Computed values

With optB88-vdW//rev-vdW-DF2, we obtain for *SiFCH₃ → *SiCH₃ + *F on C54-TiSi₂(111) (Si-terminated) (remark: not checked against measurements) a ΔrE for separately adsorbed species of 0.34 eV.
With RPBE//rev-vdW-DF2, we obtain for CH₃C(CH₃)NCCHN(ads) → CH₃C(CH₂)NCCHN(ads) + H(ads) on CoSi(100) with mixed Co/Si termination (remark: not checked against measurements) a ΔrE for separately adsorbed species of 0.29 eV.
With r²SCAN+rVV10, we obtain for the reaction GaMe3 → C3H8Ga* + H* (by C-H scission; GaMe3 = trimethylgallium) at a full inhibitor layer of butanethiol (bound by BuSH → C4H9S* + ½ H2; 5.9 per nm²) on clean Mo(110) surface (1.54 nm² surface unit cell) (remark: not checked against measurements) an E(adsorbed products) − E(separated reactants) of 0.95 eV.
Calculations on the reaction Ti(CH3CH(CH3)O)3(NH3)* → Ti(CH3CH(CH3)O)3* + NH3* on N/Ti-terminated TiN(100) with r²SCAN+rVV10//rev-vdW-DF2 (remark: this method puts whole depositions too far uphill) yield a ΔrE for separately adsorbed species of 0.23 eV.
With PBE0-D3(BJ) on r²SCAN+rVV10 geometries, we obtain for the reaction Si-F + H2 → Si-H + HF of one molecule with one Si-F bond in Si₃₆F₈O₆₈ model of FSG (SiOF) containing 7 atom % F (at one 1.58 Å Si–F bond selected for a low product energy, attacked Si coordinated by 1 F and 3 O, leaving F by 1 Si) (remark: the same calculation in r2SCAN+rVV10 missed its lab check on reaction energies; the glass is a bond-switching model) a reaction energy (relative to the gas-phase molecule and pristine glass, by-product in the gas phase, negative if exothermic) of 1.18 eV.
With optB88-vdW//rev-vdW-DF2, we obtain for the reaction Ru(dmbd)(CO)3* → Ru(CH3C(CH2)C(CH2)CH2)(CO)3* + H* on Ru(10-15) (dmbd: 2,3-dimethylbutadiene) (remark: this method puts whole depositions too far uphill) a ΔrE for separately adsorbed species of -0.88 eV.
Calculations on the reaction N-H* + WF6 → N-WF5* + HF on a-Si₃N₄ with 4.3 NH₂/nm² and 4.3 NH/nm² (1.16 nm² surface unit cell) with rev-vdW-DF2//r²SCAN+rVV10 (remark: not checked against measurements; its edge-sharing tetrahedra may be unusually reactive; one patch of a glass that a learned potential made; the slab has a lower form) yield an E(adsorbed products) − E(separated reactants) of -0.39 eV, an E(separated products) − E(separated reactants) of -0.11 eV and a product desorption energy of 0.28 eV.
With RPBE//r²SCAN+rVV10, we obtain for the reaction Te (adatom) + Ge (top layer) → Te (top layer) + Ge (adatom) (an adatom's exchange into the top layer) on clean Si(001)-(2×1) with its surface layer replaced by Ge (surface cell area 2.36 nm²) (remark: not checked against measurements) an energy of reaction of -0.29 eV.
With ωB97M-V//r²SCAN+rVV10, we obtain for the reaction EtSH → SEt* + H* (by S-H scission; EtSH = ethanethiol) on amorphous Al2O3 with 7.2 OH per nm² (1.11 nm² cell) (remark: not checked against measurements; one patch of a glass that a learned potential made; the slab has a lower form) an E(adsorbed products) − E(separated reactants) of -0.23 eV.
With r²SCAN+rVV10, we obtain for the reaction HfCl4 → HfCl3* + Cl* at a full inhibitor layer of ethanol (bound by EtOH → C2H5O* + ½ H2; 4.2 per nm²), less one molecule per cell, on bare Pt(111) (1.67 nm² cell) (remark: not checked against measurements; the inhibitors move aside, over an unknown barrier) an E(adsorbed products) − E(separated reactants) of -1.35 eV.
With r²SCAN+rVV10, we obtain for the reaction N-H* + MoO2(acac)2 → N-MoO2(acac)* + Hacac (MoO2(acac)2 = bis(acetylacetonato)dioxomolybdenum) on AlN(0001) with 3/4 ML NH₂ and 1/4 ML NH₃ on the top-layer Al atoms (1.00 nm² surface unit cell) (remark: not checked against measurements; other bonds change too; the polar slab has an unscreened field) an E(separated products) − E(separated reactants) of 0.08 eV.
With r²SCAN+rVV10//rev-vdW-DF2, we obtain for the elementary step Al(CH₃)₃Br* + * → Al(CH₃)₃* + Br* on W(110) (remark: this method puts whole depositions too far uphill; a bond is so stretched that an adsorbate may be little more than its pieces) a ΔrE for separately adsorbed species of -0.01 eV.
With rev-vdW-DF2, we obtain for the SiHF₂* → SiF₂* + H* step on the Si-terminated IrSi(011) slab (axes b < a < c) (remark: not checked against measurements) a ΔrE for separately adsorbed species of -0.30 eV.
Calculations on the elementary step CH₂CH₂OH* + * → CHCH₂OH* + H* on Ir(111) with r²SCAN+rVV10//rev-vdW-DF2 (remark: not checked against measurements) yield a ΔrE for separately adsorbed species of -0.18 eV.
Calculations on the reaction CCCHO* → CHCC* + O* on Rh(211) with rev-vdW-DF2 (remark: not checked against measurements) yield a ΔrE for separately adsorbed species of -0.17 eV.
With r²SCAN+rVV10, we obtain for the reaction O-H* + HfCp(NMe2)3 → O-Hf(C5H5)(NMe2)2* + HNMe2 (HfCp(NMe2)3 = (cyclopentadienyl)tris(dimethylamido)hafnium) at a full inhibitor layer of pivalic acid (bound by tBuCOOH + OH* → C5H9O2* + H2O; 3.3 per nm²) on amorphous HfO2 with 6.7 OH per nm² (1.19 nm² cell) (remark: not checked against measurements; a surface atom is drawn up, over an unknown barrier; one patch of a glass that a learned potential made) an E(adsorbed products) − E(separated reactants) of 1.23 eV and an E(separated products) − E(separated reactants) of 1.10 eV.